First-principles data

Compound & Case & Functional & Remark & Result \\
\hline
amorphous Ga2O3 & Ga atom (bonded to 4 O; to 5 O without the defect; 2.20 Å from the defect) at an O vacancy (charge +2; the missing O was bonded to 3 Ga; nearest metals Ga at 1.9 Å, Ga at 2.2 Å, Ga at 2.9 Å, Ga at 3.0 Å and Ga at 3.2 Å) & DFT-r2SCAN & such values missed their lab check; a learned potential made the glass; includes a lasting rearrangement of the glass & quadrupole coupling C_Q of ⁷¹Ga 18.7 MHz; field-gradient asymmetry η 0.25 \\
amorphous Ga-Zn-O with Ga:Zn = 5:1 & Ga atom (bonded to 5 O; to 6 O without the defect; 2.43 Å from the defect) at an O vacancy with two H 2.7 and 4.2 Å away (charge +2; as one H on metal and a hydroxyl; the missing O was bonded to 3 Ga; the metals nearest to the vacant site are Ga at 2.0 Å, Ga at 2.1 Å, Ga at 2.4 Å, Ga at 2.8 Å and Ga at 3.4 Å) & LAK on r2SCAN geometries & such values missed their lab check; a learned potential made the glass & quadrupole coupling C_Q of ⁷¹Ga 9.8 MHz \\
amorphous In-Ga oxide (In:Ga = 1:5) & Ga atom (neighbours O at 1.79, 1.80, 1.85 and 1.95 Å; nearest metal Ga at 2.73 Å; 2.97 Å from the defect) at interstitial H (charge +1; as a hydroxyl; nearest metals Ga at 2.4 Å, In at 2.6 Å, Ga at 2.7 Å, Ga at 2.9 Å and Ga at 3.0 Å) & DFT-r2SCAN & such values missed their lab check; a learned potential made the glass & quadrupole coupling C_Q of ⁷¹Ga 25.1 MHz; field-gradient asymmetry η 0.56 \\
amorphous Ga-Zn oxide (Ga:Zn = 2:1) & Ga atom (bonded to 4 O; 3.57 Å from the defect) at interstitial H (charge +1; as a hydroxyl; nearest metals Ga at 2.4 Å, Ga at 2.6 Å, Zn at 2.6 Å, Ga at 2.6 Å and Zn at 3.2 Å) & DFT-r2SCAN & such values missed their lab check; a learned potential made the glass & quadrupole coupling C_Q of ⁷¹Ga -14.3 MHz; field-gradient asymmetry η 0.16 \\
amorphous In-Ga-Zn oxide (In:Ga:Zn = 1:4:1) & Ga atom (bonded to 4 O; 3.92 Å from the defect) at an O vacancy with one H 2.5 Å away (charge +1; as H on metal; the missing O was bonded to 3 Ga; the metals nearest to the vacant site are Ga at 1.8 Å, Ga at 2.2 Å, Ga at 2.3 Å, Zn at 2.8 Å and Ga at 3.1 Å) & LAK on r2SCAN geometries & such values missed their lab check; a learned potential made the glass & quadrupole coupling C_Q of ⁷¹Ga -14.7 MHz \\
amorphous In-Ga-O with In:Ga = 1:2 & Ga atom (bonded to 4 O at 1.84 to 1.90 Å) (the higher in coupling of 2 such), no defects, quench #4 & DFT-r2SCAN & such values missed their lab check; a learned potential made the glass & quadrupole coupling C_Q of ⁷¹Ga 17.3 MHz; field-gradient asymmetry η 0.28 \\